4H-SiC [P63mc], B on C's site next to N on C's site, 4H polytype, charge +1, spin 1/2, on the hexagonal site of C and the quasi-cubic site of C, about C1 symmetry, nucleus: Si with 3 C at 1.87 to 1.91 Å and 1 B at 1.98 Å, 1.98 Å from the atom with the most spin; hybrid DFT (HSE06) (remark: the isotropic part lacks core polarization); ²⁹Si isotropic hyperfine coupling constant: 0.61 MHz; ²⁹Si anisotropic hyperfine parameter b (with A∥ = a + 2b): -11.7 MHz
Si, (Al_{Si}–Fe_{i}) defect complex, charge +1, spin 2, about Cs symmetry, nucleus: Si with 3 Si at 2.35 to 2.36 Å, 1 Al at 2.46 Å and 1 Fe at 2.80 Å, 2.8 Å from the atom with the most spin; PBEsol on HSE06 geometries (remark: the isotropic part lacks core polarization); ²⁹Si isotropic hyperfine coupling constant: -9.37 MHz; ²⁹Si anisotropic hyperfine parameter b (with A∥ = a + 2b): -0.96 MHz